Q: What does PBEsol give for tetragonal BaTiO3 (P4mm) (+0.75% biaxial strain in the (001) plane) (remark: doubtful)?
A: The birefringence (ne − no) is -0.105.
As measured, unstrained BaTiO3 (P4mm) has a size of the birefringence of 0.056 (single crystal, at 546 nm, 298 K).

Q: What does PBE give for Cs3Bi (Fm-3m) (at 2 gigapascals)?
A: The birefringence (ne − no) is 0.000.

Q: What does PBE give for CdS (F-43m) (with the lattice vectors of CdSe)?
A: The birefringence (ne − no) is 0.000.
As measured, unstrained CdS (P63mc) has a size of the birefringence of 0.03 (single crystal).

Q: What does PBE give for tetragonal PbTiO3 (P4mm) (remark: doubtful)?
A: The birefringence (ne − no) is -0.067.

Task: estimate the PBE+D3(BJ) result for LiH2N (P42/ncm) (remark: doubtful).
Answer: birefringence (ne − no) -0.046

Q: What does PBE+D3(BJ) give for B3 AgCl?
A: The birefringence (ne − no) is 0.000.

Q: What does PBE give for Sr3PCl3 (Pm-3m) (on the lattice of Ca3PCl3)?
A: The birefringence (ne − no) is 0.000.

Q: What does PBEsol give for AlSb (F-43m)?
A: The birefringence (ne − no) is 0.000.

Q: What does PBEsol give for vacancy-ordered double perovskite Rb2SnBr6 (at 1 gigapascals)?
A: The birefringence (ne − no) is 0.000.

Q: What does PBEsol give for CaTiO3 (P4mm) (remark: doubtful)?
A: The birefringence (ne − no) is -0.131.
Experiment gives CaTiO3 (perovskite, Pnma) a size of the birefringence of 0.017 (at 589 nm).

Task: estimate the PBEsol result for Li3SbO4 (I4/mmm) ((001) in-plane biaxial strain of +1.6%) (remark: doubtful).
Answer: birefringence (ne − no) -0.064

Q: What does PBE+D3(BJ) give for Mg3P2 (Pn-3m)?
A: The birefringence (ne − no) is 0.000.

Q: What does PBE give for ordered Sc0.5In0.5N (R-3m) (remark: doubtful)?
A: The birefringence (ne − no) is -0.064.

Task: estimate the LDA result for t-HfO2 (remark: doubtful).
Answer: birefringence (ne − no) -0.095

Task: estimate the PBEsol result for HfSnO4 (P-4m2) (remark: doubtful).
Answer: birefringence (ne − no) -0.064